{"formula": "C54 TiSi2(001)/wurtzite AlN(000-1) (N-terminated) coincidence interface with Si at a substitutional Ti site", "case": "antisite density one per 0.79 nm², 4:9 coincidence cell, 0.1° rotation, AlN strained by 2.5% and 1.9%, cell setting with a shortest and c longest", "xc": "r²SCAN", "remark": "not checked against measurements; an idealized interface, with no sites tried inside the AlN; the fracture surfaces are metastable; may depend strongly on the coverage; the conductor would break within itself first", "free-surface segregation energy from a substitutional site in bulk TiSi2 (negative if bound) (antisite atom on the TiSi2 fracture surface) [eV]": -4.45}